Calculated properties

crystal	symmetry	case	method	computed bandgap [eV]
Mg2ZnHgSe4	Cm	-1% axial strain in the [100] direction	DD-PBE0	1.98
Be2HgZnTeSe3	Cm	(001)-plane biaxial strain: +1.6%	DFT-HSE06	1.38
PbHg2MgTe4	R3m	-	Hartree-Fock	6.02
Ca4HgTe4S	Immm	-	DFT (LDA)	0.40
Sn4H8N2S2	C2/c	-2% biaxial strain in the (001) plane	DFT-HSE06	2.41
RuRhNiAg	Cmm2	-	HSE12s	0.00
BaCaTi2O6	Pmm2	-	PBEsol+U	2.57
Ru3Ga2B2	Cmmm	at the lattice parameters of Ru3Al2B2	DFT-PBEsol	0.00
TaO	I-4m2	-	DFT-HSE06	0.00
Ga2Al3PAs4	Imm2	-	HSE03	1.89
Ag2YGaGeO6	C2	pressurized to 6 GPa	DFT-HSE06	2.88
IrNi5	P-62m	-	AM05+SOC	0.00
BiSbTe3	R3m	-	HSE06+D3	0.59
CSe2	P42/mnm	-	HSE12	3.53
C4H4As8	P21/c	pressurized to 4 GPa	HSE12	0.00
HfTiMo2Si4	Pmm2	pressurized to 1.5 GPa	r2SCAN+rVV10	0.00
Zr2PdNiCu2In2	P-4m2	-	r2SCAN+rVV10	0.00
SrSbAsO6	P-31c	-	HSEsol	4.92
SnPt3S4Se4	P3m1	-	HSE06+D3(BJ)	0.44
Nb2WS2Se4	P3m1	-	rev-vdW-DF2	0.00
Ag5FI4	I4/mmm	-	B3LYP	1.66
RuNi5	Amm2	+1.2% biaxial strain in the (010) plane	PBEsol+DMFT	0.00
W6Si3C2N	P2	(001)-plane biaxial strain: +1%	DFT-HSE06	0.00
Zr2InN	P63/mmc	+1% uniaxial strain along [0001]	DFT-r2SCAN	0.00
K2Ga2As3	P21/c	+0.75% axial strain in the [100] direction	DD-PBE0	1.67
RhAl5Ir3	Imm2	-	EV93	0.00
SeO2	Cc	-	M11-L	3.90
Sr4AuIn3	Pmm2	-	vdW-DF2	0.00
ScGe2SbTe5	P3m1	-	evGW0@PBEsol	0.66
ZrTi2N3	I4/mmm	-0.75% uniaxial strain along [110]	DFT-HSE06	0.00
Li5NI2	Immm	on the lattice of Li5NBr2	DFT-HSE06	3.31
C12H4Cl4S4	P21/c	at 4 GPa	DD-RSH-CAM	4.05